DFT results

formula  space group  theory  result
La5Rh2In  I4/mcm  r2SCAN  Fermi-level density of states 0.85 per eV per atom
trirutile-type lithium hexafluoromolybdate(IV)  P4_2/mnm  r2SCAN+U  Bader volume averaged over Li sites 3.0 Å3; Bader volume averaged over Mo sites 10.5 Å3; Bader volume averaged over F sites 13.8 Å3
CrCo2ZnC  P4/mmm  r2SCAN  optical absorption per unit volume of a small spherical particle in water between 400 and 700 nm 16 μm²/μm³; optical absorption per unit volume of a small spherical particle in water between 700 and 1350 nm 4.1 μm²/μm³
BaH2TeO2F4  Pmn2_1  r2SCAN  average volume per atom 14 Å^3/atom